Relaxed structures from a DFT study of one Si atom on free-standing monolayer h-BN with a divacancy

They can include metastable forms, forms that only their symmetry keeps from distorting, and reference structures, such as a clean host or a free molecule. Many lattices were held, and may come from another functional. Learned potentials proposed many of the starting structures, and made any amorphous part.

A sheet (35 B, 35 N and 1 Si atoms), relaxed in r2SCAN+rVV10:
71
Lattice="14.9898 0 0 -7.4949 12.9816 0 0 0 14" pbc="T T F"
B 3.128 6.848 6.341
N 3.134 8.292 6.344
N 1.812 1.709 6.443
N 4.352 1.784 6.436
B 3.085 2.47 6.411
B 5.609 2.516 6.444
N 3.107 3.928 6.376
N 5.614 3.96 6.415
B 1.87 4.674 6.38
B 4.361 4.672 6.377
B 6.866 4.69 6.444
N -0.62 6.122 6.448
N 1.88 6.12 6.35
N 4.377 6.126 6.353
N 6.872 6.139 6.416
B 0.63 6.843 6.39
B 5.629 6.868 6.376
B 8.12 6.865 6.448
N 0.634 8.288 6.39
N 5.646 8.326 6.372
N 8.126 8.32 6.439
B -0.614 9.008 6.436
B 1.884 9.013 6.384
B 4.382 9.023 6.372
B 6.898 9.074 6.409
N 1.883 10.456 6.436
N 4.38 10.459 6.447
N 6.921 10.557 6.437
B 1.811 0.232 6.459
B 4.36 0.347 6.482
B 6.868 0.357 6.493
N 6.862 1.8 6.489
B 8.116 2.524 6.533
N 0.626 3.958 6.46
N 8.114 3.969 6.51
B -0.623 4.679 6.51
B 9.366 4.69 6.538
N -3.122 6.13 6.515
N 9.366 6.138 6.497
B -1.868 6.843 6.475
B 10.619 6.855 6.504
N -4.369 8.301 6.498
N -1.864 8.286 6.462
B -3.111 9.005 6.49
B 9.374 9.031 6.488
N -3.104 10.446 6.499
N -5.606 10.483 6.509
N -0.614 10.452 6.456
B -4.341 11.16 6.508
B -1.859 11.172 6.484
B 0.634 11.177 6.464
B 3.131 11.181 6.496
B 8.199 11.297 6.459
N -4.387 12.594 6.506
N -1.879 12.614 6.488
N 0.625 12.62 6.501
B 9.371 0.361 6.566
N 9.366 1.804 6.604
B 0.609 2.52 6.606
N -1.874 3.963 6.609
N 10.615 3.967 6.61
B 11.867 4.685 6.577
B 5.617 11.193 6.594
N 3.126 12.622 6.596
B 10.621 2.522 6.68
B 11.87 0.35 6.786
N 11.869 1.801 6.82
B 13.126 2.526 6.796
N -0.598 1.852 6.944
N 5.591 12.572 6.932
Si 14.551 0.248 7.659

A sheet (35 B, 35 N and 1 Si atoms), relaxed in r2SCAN+rVV10:
71
Lattice="14.9898 0 0 -7.4949 12.9816 0 0 0 14" pbc="T T F"
B 1.823 0.463 6.513
B 4.329 0.372 6.731
N 5.668 12.534 6.732
N -4.456 12.646 6.671
B 11.93 0.326 6.825
B 6.859 0.361 6.806
B 9.387 0.35 6.833
N 4.374 1.816 6.755
N 6.882 1.803 6.827
N 1.892 1.87 6.791
B 5.633 2.526 6.833
B 3.147 2.562 6.843
B 3.11 11.166 6.838
N -1.908 12.633 6.793
N 0.621 12.622 6.815
N 3.15 12.608 6.805
N 9.399 1.792 6.896
B 8.142 2.514 6.906
N 5.633 3.966 6.927
B 1.853 9.017 6.946
N 4.342 10.422 6.91
N -0.661 10.471 6.906
N 1.851 10.457 6.861
B 5.588 11.121 6.947
B -1.919 11.193 6.887
B 0.601 11.181 6.851
Si 14.826 0.094 6.993
N 11.925 1.768 6.998
B 10.662 2.498 7
N 3.135 3.992 6.963
N 8.138 3.955 7.003
B 1.885 4.715 7.038
B 4.385 4.695 6.968
B 6.885 4.678 7.006
N 1.867 6.149 7.048
N 4.371 6.13 7.013
B 3.117 6.854 7.013
N 0.6 8.307 7.012
N 3.102 8.289 6.978
B -0.654 9.031 7.009
B 4.353 8.991 6.986
N -3.184 10.492 7.004
B -4.451 11.224 7.002
B 0.657 2.581 7.063
N 10.641 3.945 7.105
N 0.64 4.008 7.111
B 9.388 4.672 7.098
N 6.876 6.119 7.088
B 5.621 6.835 7.053
B 0.611 6.867 7.078
N -1.905 8.317 7.11
N 5.605 8.269 7.06
B -3.159 9.046 7.124
B 13.177 2.485 7.174
N -1.85 3.948 7.202
B -0.621 4.704 7.177
B 11.885 4.676 7.172
N -3.127 6.131 7.194
N -0.636 6.148 7.157
N 9.374 6.119 7.18
B 8.123 6.84 7.179
B -1.889 6.87 7.163
B 10.611 6.86 7.202
N -4.4 8.317 7.217
B 6.849 8.975 7.174
N 6.82 10.408 7.221
N -0.528 1.803 7.264
N 8.108 8.285 7.258
B 9.337 9.046 7.278
N -5.686 10.518 7.332
B 8.005 11.173 7.487
